Calculated properties

Within optB86b-vdW, SnSiP (No. 164) is found to have an E<sub>f</sub> of -0.04 eV per atom.

Within r2SCAN+rVV10, CsGaO2 (I-42d) is found to have a crystallographic density D<sub>x</sub> of 5.57 g/cm^3, an E<sub>hull</sub> (compound itself excluded from the hull) of -119 meV per atom and a cohesive energy per atom of 4.43 eV per atom.

Li2Hg2Te3 (Imm2) (temperature: 300, carriers: electrons, doping: 19) was studied in phonons at Γ and the response to a field (r2SCAN+rVV10), where its total (electronic + ionic) dielectric constant passed to AMSET equals 16.0 and its effective polar optical phonon energy equals 15 meV.

CaCuH<sub>3</sub> (No. 221) was studied in DFT (r2SCAN), where its calculated band-gap energy equals 0.00 eV.